{"formula": "rhombohedral RbBa2YS4", "sg": "R-3m", "xc": "DFT (r2SCAN)", "net moment [μB/atom]": 0.00}
{"formula": "hexagonal Sr2UN3Br", "sg": "P63/mmc", "case": "temperature: 300", "xc": "DFT (r2SCAN)", "lattice thermal conductivity in its best direction at 300 K by the Boltzmann equation in r2SCAN [W/(m K)]": 6.48, "mean lattice thermal conductivity with one isotope of each element at 300 K by the Boltzmann equation in r2SCAN [W/(m K)]": 4.94, "share of the heat-carrying phonons' scattering that is by four-phonon collisions at 300 K by the Boltzmann equation in r2SCAN [%]": 9, "free path beyond which half of the heat is carried at 300 K by the Boltzmann equation in r2SCAN [nm]": 31.8}
{"formula": "cubic Lu2GeTe4", "sg": "Fd-3m", "xc": "r2SCAN+rVV10", "volume [Å³/atom]": 34.0}
{"formula": "monoclinic Y3ThC4Cl4", "sg": "Cm", "xc": "r2SCAN+rVV10", "energy of formation [eV/atom]": -1.51}
{"formula": "monoclinic Li3Y2Rh9O18", "sg": "C2/m", "case": "temperature: 300", "xc": "Boltzmann equation in PET-MAD, on a structure that the potential relaxed and DFT didn't", "share of the lattice thermal conductivity that is tunnelling between modes at 300 K by the Boltzmann equation in a learned potential [%]": 10, "share of the heat-carrying phonons' scattering that is by four-phonon collisions at 300 K by the Boltzmann equation in a learned potential [%]": 17, "free path beyond which half of the heat is carried at 300 K by the Boltzmann equation in a learned potential [nm]": 15.7}
{"formula": "cubic HfTc2Si", "sg": "Fm-3m", "xc": "DFT (r2SCAN)", "computed band gap [eV]": 0.00}
{"formula": "AgTe2", "sg": "Pa-3", "xc": "a learned potential, harmonic, on a structure that the potential relaxed and DFT didn't", "lowest optical phonon at Γ (negative if imaginary) by a learned potential [cm⁻¹]": 40, "highest phonon at Γ without the LO shift by a learned potential [cm⁻¹]": 183, "lowest phonon among the waves that double the cell (negative if imaginary) by a learned potential [cm⁻¹]": 29, "most imaginary phonon (negative, or 0 if there is none) by a learned potential [cm⁻¹]": 0, "top of the phonon spectrum by a learned potential [cm⁻¹]": 183, "mean phonon frequency by a learned potential [cm⁻¹]": 92}
{"formula": "tetragonal Li4CoH4", "sg": "I4/m", "xc": "r2SCAN+rVV10", "share of sunlight that a flat surface absorbs [%]": 70, "plasmonic quality −ε1/ε2 at 633 nm": 0.00, "reflectance at 633 nm [%]": 24, "transmittance of daylight through a film 10 nm thick [%]": 55, "contrast of the reflectance between polarisations at 633 nm [points]": 32}
{"formula": "monoclinic Na7(HPO4)2(PO4)", "sg": "Pc", "xc": "r2SCAN, of the electrons alone, at long wavelengths", "refractive index": 1.470, "birefringence": 0.037}
{"formula": "Cs3Mn2GeCl9", "sg": "P-3m1", "xc": "r2SCAN+rVV10", "volume [Å³/atom]": 27.0}
{"formula": "monoclinic MoSi2O7", "sg": "C2", "xc": "hybrid DFT (HSE06)", "computed least direct gap [eV]": 5.42}
{"formula": "orthorhombic LiMg4In", "sg": "Cmmm", "xc": "phonons alone in PBEsol, at 300 K", "mean free path of electrons at 300 K [nm]": 15.2}
{"formula": "monoclinic KCuAu2S2", "sg": "P21/m", "xc": "DFT-PBEsol", "remark": "without LO-TO splitting", "top optical phonon [cm-1]": 410}
{"formula": "Zr4SBr2", "sg": "R3m", "xc": "DFT (r2SCAN)", "net moment [μB/atom]": 0.00}
{"formula": "SrV2O6", "sg": "C2/m", "case": "window: 120 400", "xc": "DFT-PBEsol", "strongest Raman line between 120 and 400 cm⁻¹ [cm⁻¹]": 144, "scattering efficiency of the strongest Raman line between 120 and 400 cm⁻¹ [10⁻⁹ per cm and steradian]": 955.9, "scattering efficiency of all the Raman lines between 120 and 400 cm⁻¹, longitudinal ones aside [10⁻⁹ per cm and steradian]": 1866.0, "share of the strongest Raman line between 120 and 400 cm⁻¹ in the area of all above 50 cm⁻¹, longitudinal ones aside [%]": 32, "highest vibration at Γ, without the longitudinal shift [cm⁻¹]": 993}
{"formula": "cubic Ti2Rh6B", "sg": "Fm-3m", "xc": "DFT (r2SCAN)", "density [g/cm³]": 10.00, "energy above competing phases [meV/atom]": -62, "cohesive energy [eV/atom]": 6.09, "states at Fermi level [per eV per atom]": 0.56}
{"formula": "LiAgMgTe2", "sg": "Pmc21", "xc": "r2SCAN+rVV10", "computed band gap [eV]": 1.58}
{"formula": "hexagonal YNi2Ir3", "sg": "P6/mmm", "xc": "DFT (r2SCAN)", "energy of formation [eV/atom]": -0.44}
{"formula": "orthorhombic AgBr", "sg": "Cmcm", "xc": "r2SCAN+rVV10", "computed band gap [eV]": 1.10, "measured": "AgBr (NaCl structure, Fm-3m): band gap 2.6 eV (298 K)"}
{"formula": "orthorhombic RbNaSiO3", "sg": "Aea2", "xc": "DFT (r2SCAN)", "hydrostatic piezoelectric coefficient [pC/N]": 6.0, "least principal strain coefficient in a field along the polar axis [pC/N]": -2.8, "largest piezoelectric shear coefficient [pC/N]": 10.4, "largest coupling of a shear thickness vibration [%]": 2.8}
{"formula": "monoclinic Ca2MgGa2N4", "sg": "Cm", "xc": "DFT (r2SCAN)", "density [g/cm³]": 4.11, "cohesive energy [eV/atom]": 4.23}
{"formula": "trigonal PbNb2O6", "sg": "P-31m", "xc": "r2SCAN+rVV10", "net moment [μB/atom]": 0.00}
{"formula": "orthorhombic Cs2GeCl4", "sg": "Fmm2", "xc": "r2SCAN+rVV10", "net moment [μB/atom]": 0.00}
{"formula": "cubic YPdCu4", "sg": "F-43m", "xc": "PBEsol with the coupling to phonons", "Sommerfeld coefficient γ [mJ/(mol K²)]": 13.77}
{"formula": "K2MgRuH6", "sg": "P-3m1", "xc": "hybrid DFT (HSE06)", "computed least direct gap [eV]": 3.63}
{"formula": "SbAs", "sg": "P213", "xc": "DFT (r2SCAN)", "computed least direct gap [eV]": 0.93}
{"formula": "trigonal In3Se4", "sg": "P-3m1", "xc": "r2SCAN+rVV10", "volume [Å³/atom]": 28.9}
{"formula": "AuCu3-type YSn3", "xc": "DFT-PBE", "volume [Å³/atom]": 26.4}
{"formula": "orthorhombic Hf(CN2)2", "sg": "Pbcn", "xc": "DFT (r2SCAN)", "volume [Å³/atom]": 16.2}
{"formula": "monoclinic ThTiGeO6", "sg": "Cm", "xc": "r2SCAN+rVV10", "volume [Å³/atom]": 12.6}
{"formula": "rhombohedral AgScTe2", "sg": "R-3m", "xc": "HSE06 with spin-orbit coupling", "excess of the least direct gap over the band gap by HSE06 with spin-orbit coupling [eV]": 0.67, "narrowing of HSE06's band gap by spin-orbit coupling [eV]": 0.30}
{"formula": "orthorhombic Sr2GeTeSe3", "sg": "Ama2", "xc": "hybrid DFT (HSE06)", "computed least direct gap [eV]": 2.33}